Simulation summary

crystal  symmetry  case  theory  remark  result
ScInAl2O6  R3  -  LDA  -  cell volume per atom 9.7 Å³/atom
LaYNb2O8  C2  neutral Nb-site vacancy (V_Nb) (site 2 of 2), 24-atom cell  mBJ  -  net magnetic moment of the simulation cell (spin only) 1 Bohr magnetons; largest atomic spin magnetic moment 0.463 Bohr magnetons
SnPbSi4C5Ge  Cm  -  PBE  doubtful: it includes the strain energy of another functional's geometry  E_mix (ref. Sn2Si4C5Ge and Pb2Si4C5Ge, both Cm) 7.133 meV per atom
WHfSTe3  -  atomically thin sheet  PBEsol  -  length of lattice vector a 3.487 angstrom; lattice parameter b 6.240 angstrom; vertical height h between the lowest and highest atoms 3.844 angstrom
Sn3S5Se  R3  atomically thin sheet, 1 layer  HSE06@PBE  -  calculated electronic band gap 2.15 eV
MoWTe4  C2/m  -  rVV10  doubtful  harmonic mean of the directional hole effective masses 1.437 m0
Al2In3GaTe2Se4  -  atomically thin sheet  PBEsol  -  harmonic mean of the directional hole effective masses 0.243 m0; mixing energy relative to isostructural In5GaTe2Se4 and Al5GaTe2Se4 sheets 2.290 meV per atom
YPS (Y2Si2O7)  -  film with its surfaces parallel to the (110) planes, about 11 Å thick, with Se for the outermost O  PBE  -  nearest-neighbor distance averaged over all atoms 1.787 angstrom; vertical height h between the lowest and highest atoms 11.28 angstrom; nearest-neighbor distance between a substituted site and the rest of the film 2.293 angstrom
In2GaSb3  Imm2  -  PBE  -  E_f -0.13 eV/atom
ScAl2N3  P6_3mc  substitutional C on the N site (C_N) (next to 3 Al and 1 Sc), 4.17% C  r2SCAN  -  length of lattice vector a 3.249 angstrom; lattice parameter c 15.43 angstrom; average distance from the dopant site to its 4 nearest neighbors 2.046 angstrom; per-atom volume change ΔV/V0 0.614 %
In2BP2As  I-4m2  (100) surface, 3.8 Å film  PBE  doubtful: it includes the strain energy of another functional's geometry  surface energy per unit area 0.30 J m-2
CdZnSn2O6  R3  neutral Zn-site vacancy (V_Zn), 40-atom cell  PBEsol  -  mean radial shift ⟨Δr⟩ of the defect's first neighbours (negative if inward) 0.116 angstrom; greatest distance moved by any host atom 0.151 angstrom